Computed values

formula, space group, case, theory, remark, result
"stack of MoSe2, MoSe2 and WSe2 (bottom to top) in AbA CaC BcB stacking", -, "stacking order: bottom → top, anions: uppercase, in-plane lattices: strained to match", r²SCAN+rVV10, not checked against measurements, zone-center VBM energy with the top-side vacuum level set to zero -5.170 eV; share of the VBM partial charge density in layer 1 from the bottom 21 %; share of the VBM partial charge density in layer 2 from the bottom 55 %; share of the VBM partial charge density in layer 3 from the bottom 24 %; conduction band minimum at 0.56 of the way along Γ–K relative to the top vacuum level -3.928 eV; CBM weight on layer 1 from the bottom 31 %
aqueous cleavage of the Si-Si bond of Si(NH2)3-SiH3 (a cluster model of silicon-rich nitride) by HF, -, "3 additional explicit water molecules, 1 M etchant, associative mechanism", ωB97M-V/SMD//B3LYP-D4, this method missed its lab check, "ΔE(IM3, adduct) relative to separated reactants -134.4 kJ/mol; electronic energy of the fourth transition state relative to the separated reactants (Si-F forms) -90.3 kJ/mol; electronic energy change from the separate reactants to the fourth intermediate (adduct) -137.0 kJ/mol; electronic energy of the fifth transition state relative to the separated reactants (Si-Si breaks) -94.1 kJ/mol; electronic energy of the fifth intermediate relative to the separated reactants (with the bond broken and a new group on the center) -135.9 kJ/mol; electronic energy of the sixth transition state relative to the separated reactants (H transfer) -113.4 kJ/mol"
reaction Ir(acac)(CO)2(g) + 1/2 SiH4(g) → Ir(s) + 1/2 SiH3OC(CH3)(CHC(CH3)(O))(g) + 2 CHCOH(g) + 1/2 CO2(g), -, acac: acetylacetonate, optB88-vdW//rev-vdW-DF2, "this method missed its lab check, putting depositions too far uphill", reaction energy without zero-point or thermal corrections 4.99 eV; ΔG at 200 °C with each gas at 1 bar 3.62 eV; ΔG at 300 °C with each gas at 1 bar 3.36 eV; ΔG at 400 °C with each gas at 1 bar 3.09 eV
silicon (Si), -, "complex of H at an interstitial site and Fe at an interstitial site, charge 0, spin 3/2, about Cs symmetry, nucleus: Si with 4 Si at 2.36 to 2.39 Å and 1 Fe at 2.88 Å, 2.88 Å from the atom with the most spin, mean of 2 alike", HSE06 hybrid DFT, the isotropic part lacks core polarization, A_iso(²⁹Si) -8.78 MHz; anisotropic ²⁹Si hyperfine constant b (A∥ = a + 2b) -0.50 MHz
"SiF2 on unpassivated, bare Co(0001)", -, "coverage 1.19 × 10¹⁴ cm⁻², molecular state", vdW-DF2, -, shortest adsorbate–surface Si–Co distance 2.30 Å
rutile TiO2 with 1 Dy for Ti and 1 interstitial H in 8 formula units, -, "lowest arrangement found, stress-free, space group P1, the ideal rutile cell's axes a ≤ b", DFT-LDA, not checked against measurements; undoped rutile TiO2 comes out much too soft; includes local shifts around the defects, mean Ti polar displacement along the a axis 0.068 Å; average polar shift of Ti in the b direction 0.043 Å; mean polar displacement Δ_Ti along c 0.010 Å; ionic polarisation using formal charges 14.8 μC/cm2
OH-covered a-InGaZnO4 with 6.9 OH sites per nm², -, "reaction O-InMe(dmp)* + H2O → O-In(OH)(dmp)* + CH4 (co-reactant's ligand exchange; following O-H* + InMe2(dmp) → O-InMe(dmp)* + CH4; the grafted In is bonded to two O of the surface; dmp = 3-dimethylaminopropyl), simulation cell of area 1.16 nm²", RPBE//r²SCAN+rVV10, r2SCAN+rVV10 missed its lab check on barriers; one patch of a glass that a learned potential made; the barrier may be largely the molecule's release from another site, barrier height ΔE‡ referenced to the adsorbed reactant state 1.21 eV; ETS relative to the separated reactants 1.01 eV; reverse energy barrier from the product state before desorption 1.68 eV
molybdenum mononitride (MoN), Pnma, "W diffusing by the vacancy mechanism, on the Mo site, paired with a V_Mo, axes b < c < a", PBEsol on r²SCAN geometries, "not checked against measurements; the perfect host can distort, which makes this less sure", "Eb(solute–vacancy), with Eb > 0 for attraction 0.16 eV"
amorphous indium gallium zinc oxide with an atomic ratio of In:Ga:Zn = 2:1:1, -, "O atom (bonded to 1 In and 2 Ga; 2.75 Å from the defect) at interstitial H (charge +1; as a hydroxyl; nearest metals Zn at 2.3 Å, Zn at 2.3 Å, In at 2.6 Å, Ga at 2.8 Å and In at 3.0 Å)", r2SCAN meta-GGA, "not checked against measurements; a learned potential made the glass; without the cell's charged background, about 0.2 eV higher per unit of positive charge; with the core hole its sign may differ", initial-state O 1s binding energy relative to the average for oxygen in the defect-free film -0.13 eV; initial-state oxygen 1s core-electron binding energy minus that of the same atom without the defect 0.03 eV
reaction Ru(acac)2(CO)2* → Ru(acac)2(CO)* + CO* on Ru(0001), -, acac: acetylacetonate, rev-vdW-DF2, this method puts whole depositions too far uphill, "surface reaction energy ΔE, each adsorbate in its own cell -1.41 eV"
cleavage of the Si–Si bond in the Si cluster model Si(SiH3)2(OH)-SiH3 by H3PO4 in water, -, "extra explicit H2O: 3, etchant: 1 mol/L, pathway: direct, no adduct", ωB97M-V/SMD//B3LYP-D4, this method missed its lab check; the change with temperature is unreliable, Gibbs free energy barrier at 80 °C (largest rise from the reactants or any preceding minimum) 133.4 kJ/mol; lg(k/s⁻¹) per bond from Eyring theory at 80 °C and c(etchant) = 1 mol/L -6.9; Gibbs free energy barrier at 160 °C (largest rise from the reactants or any preceding minimum) 151.3 kJ/mol; lg(k/s⁻¹) per bond from Eyring theory at 160 °C and c(etchant) = 1 mol/L -5.3
alpha-cristobalite SiO2(101) with 4.9 surface Si-H sites/nm², -, "reaction Ru(tmm)(CO)3 → Ru(tmm)(CO)2* + CO (Ru(tmm)(CO)3 = tricarbonyl(trimethylenemethane)ruthenium), supercell area of 1.63 nm²", r²SCAN+rVV10, -, lower limit of the transition-state imaginary frequency 61 1/cm; ZPE contribution to the energy of the transition state measured from the separated reactants -0.05 eV
"SiC (polytype 3C, space group F-43m, dopant Te, C-site dopant occupancy 6.25%, concentration 3.0×10²¹ cm⁻³)", -, "neutral dopants arranged periodically, fixed undoped r2SCAN cell, without spin-orbit interaction", LAK on r²SCAN geometries, not checked against measurements, EF − EC (undoped host with the same number of electrons in jellium) 1.415 eV
4H-SiC, P63mc, "interstitial C, 4H polytype, charge 0, spin 1, about Cs symmetry, nucleus: C with 1 C at 1.36 Å and 2 Si at 1.78 Å, part of the defect, 1.36 Å from the atom with the most spin", PBEsol on HSE06 geometries, -, carbon-13 contact hyperfine coupling 7.54 MHz; axial component b of the carbon-13 hyperfine tensor (A∥ = a + 2b) 20.3 MHz; Voronoi atomic spin population ρ 0.579 electrons
amorphous In-Ga-Zn oxide (In:Ga:Zn = 1:2:1), -, "Zn atom (bonded to 4 O and 1 H; to 5 O without the defect; 1.86 Å from the defect) at an O vacancy holding one H (charge +1; as H on metal; the missing O was bonded to 1 In, 1 Ga and 1 Zn; nearest metals Ga at 1.7 Å, Zn at 1.9 Å, In at 2.9 Å, Zn at 3.5 Å and Ga at 3.5 Å)", HSE06 on r²SCAN geometries, such values missed their lab check; a learned potential made the glass; includes a lasting rearrangement of the glass, ⁶⁷Zn NQCC (C_Q) 13.4 MHz
"lone rhodium atom on a free-standing one-layer 1T-SnS2 membrane with two S vacancies, one in each face and as near each other as possible", -, -, HSE06+rVV10 on r²SCAN+rVV10 geometries, not checked against measurements, "Eb for penetration through the sheet, from the landing site 2.29 eV"